DFT results

crystal  symmetry  case  method  remark  surface energy (at mid-range chemical potentials) [J/m2]
(310)-oriented AlCu surface  C2/m  outer planes as cut: Cu/Cu/Al/Al at depths of 0.0/0.3/0.6/0.7 Å, axes: 12.1 × 4.1 × 6.9 Å  r²SCAN+rVV10//rev-vdW-DF2  not checked against measurements  1.88